| Compound | Symmetry | Theory | Real part of the dielectric constant at a wavelength of 633 nm | Imaginary part of the dielectric function at 633 nm |
|---|---|---|---|---|
| FePd2Zn | P4/mmm | r2SCAN | -4.2 | 17 |